According to rev-vdW-DF2//r2SCAN+rVV10, the etch reaction LaF3(s) + H2O(g) → LaF2(OH)(g) + HF(g) of solid LaF3 [P-3c1] (remark: only r2SCAN+rVV10 has a lab check's verdict) has an energy of the overall reaction per atom removed of 4.61 eV.